DFT results

Y3Sc2InN6 (space group Cm), lanthanum dopant on an yttrium site (LaY) (site 2 of 3), sublattice concentration 1/6
functional: DFT (r2SCAN)
computed largest gap near EF: 1.040 eV
computed HOMO-LUMO energy gap ΔEHL: 1.040 eV

cubic SrTiO3 (space group Pm-3m), scandium dopant on a strontium site (ScSr), sublattice concentration 1/8
functional: hybrid DFT (HSE06)
computed largest gap near EF: 3.375 eV
computed HOMO-LUMO energy gap ΔEHL: 0.000 eV
expt.: undoped SrTiO3 (cubic perovskite, Pm-3m): band gap = 3.2 eV